Calculated properties

formula, symmetry, system, theory, result, experimental value
Ca3N2, R-3c, -, CAM-B3LYP, computed minimum direct energy gap 4.729 eV, "Ca3N2 (α, anti-bixbyite, Ia-3): band gap = 1.55 eV"
Ta2Se3, P21/m, -2.4% biaxial strain in the (100) plane, HSE06, computed bandgap 0.00 eV, -
Ru2CuAl, P4/mmm, on the lattice of Pt2CuAl, PBEsol, N(E) within ~0.2 eV of E_F 1.123 states/eV per atom; mean carrier speed at the Fermi energy 3.262 10⁵ m/s, -
Ti2CuAg3, P-6m2, -, TM, atomic volume 15.8 Å^3/atom, -